DFT results

Compound; Space group; Case; Functional; Remark; Base-10 logarithm of the solid solubility of helium at 100 °C in atoms per matrix atom; Base-10 logarithm of the solid solubility of helium at 400 °C in atoms per matrix atom; Base-10 logarithm of the solid solubility of helium at 800 °C in atoms per matrix atom
VSi₂; P6₂22, No. 180; Heᵢ, at 1 bar He, assuming no compound formation; r²SCAN; not checked against measurements; -77.9; -46.0; -31.1